DFT results

Compound; Case; Functional; Remark; Eth (thermochemical, 0 K) [eV]
gas-phase dissociative ionization e⁻ + SiH3(CH2Ph) → SiH3⁺ + CH2Ph + 2 e⁻; -; r2SCAN-D4//ωB97X-D3(BJ); not checked against measurements; 11.18
dissociative attachment process e + CFClBr → F + CClBr⁻ in the gas phase; -; B2GP-PLYP-D3(BJ)//ωB97X-D3(BJ); not checked against measurements; 2.41
gas-phase dissociative electron attachment e⁻ + SiHEt → SiEt + H⁻; -; ωB97M-V//ωB97X-D3(BJ); not checked against measurements; 2.50
dissociative attachment process e + ReOF2 → O + ReF2⁻ in the gas phase; -; B2GP-PLYP-D3(BJ)//ωB97X-D3(BJ); not checked against measurements; 5.06
dissociative (e,2e) reaction of gas-phase C2H5 leading to neutral C2H4 and the H⁺ ion; parent molecule: ethyl radical; r2SCAN-D4//ωB97X-D3(BJ); not checked against measurements; 15.37
the gas-phase dissociative electron attachment e⁻ + InFI → InI + F⁻; -; CCSD(T)//ωB97X-D3(BJ); not checked against measurements; -0.49
gas-phase dissociative ionization e⁻ + Ta(NtBu)(NEtMe)3 → Ta(NtBu)(NEtMe)2⁺ (rearranged) + NEtMe + 2 e⁻; -; B2GP-PLYP-D3(BJ)//ωB97X-D3(BJ); not checked against measurements; 9.55
the gas-phase ion-pair formation e⁻ + Ni(CO)(N2) → Ni(N2)⁻ (as loosely held pieces) + CO⁺ + e⁻; -; ωB97M-V//ωB97X-D3(BJ); "not checked against measurements; unsure, as CCSD(T) disagrees; the double hybrid and the other functionals disagree"; 15.43
dissociative electron ionisation of an isolated Cu(CO)3 molecule into Cu(CO)2⁺, neutral CO and 2 outgoing electrons; -; r2SCAN-D4//ωB97X-D3(BJ); not checked against measurements; 7.86
the gas-phase ion-pair formation e⁻ + SiF3(NMe2) → SiF2(NMe2)⁺ + F⁻ + e⁻; -; PBE0-D3(BJ)//ωB97X-D3(BJ); not checked against measurements; 10.68
reaction SnBrI2(g) + e⁻ → SnI2(g) + Br⁻(g); -; PBE0-D3(BJ)//ωB97X-D3(BJ); not checked against measurements; -1.57
gas-phase dissociative electron attachment e⁻ + InCl(OEt) → In(OEt) + Cl⁻; -; ωB97M-V//ωB97X-D3(BJ); not checked against measurements; -1.54